First-principles data

single oxygen vacancy with an added SH unit near the amorphous SiO2/amorphous InGaZnO4 heterointerface, 1.3 Å deep in a-InGaZnO4, measured from interface 1 by DFT-HSE06 (remark: one site in one model; a lower structure may be missing; the passivant doesn't stay bonded at the defect; includes a wider rearrangement of the stack; an unsure charge correction; not checked against measurements) -> passivation reaction energy (negative if exothermic) exchanging atoms with orthorhombic S8 and H2 molecules (Fermi level at mid-gap of amorphous InGaZnO4) -2.40 eV, passivation reaction energy (negative if exothermic) from H2S, releasing 1/2 H2 (Fermi level at mid-gap of amorphous InGaZnO4) -1.98 eV